First-principles data

- HfZrO4 in Pc, Ti atom occupying a Hf lattice site neighboring a H interstitial (Ti_Hf–H_i), polar orthorhombic phase, Hf and Zr in alternate (001) planes, charge 0, spin 1/2, about C1 symmetry, nucleus: O with 1 Ti at 2.08 Å, 2 Zr at 2.13 to 2.24 Å and 1 Hf at 2.21 Å, 2.08 Å from the atom with the most spin: DD-PBE0 on HSE06 geometries isotropic hyperfine interaction with the oxygen-17 nucleus 2.66 MHz, anisotropic ¹⁷O hyperfine coupling constant b (A∥ = a + 2b) -2.34 MHz, e²qQ/h for ¹⁷O -0.88 MHz, site spin magnetisation (Voronoi-cell integration) 0.017 electrons
- added sulfur atom in amorphous Ti42Si8N50, single structural model, most stable position, neighboring titanium atoms at 2.37, 2.48, 2.53 and 2.57 Å, no zero-point correction: PBEsol on rescaled r²SCAN geometries (remark: not checked against measurements; a site's energy may be too low, if the glass itself settled; a most stable site has a host atom moved to another place, and a lower one may have been missed; a learned potential made the glass) solution energy per atom at the most stable site relative to triplet S2 gas -3.16 eV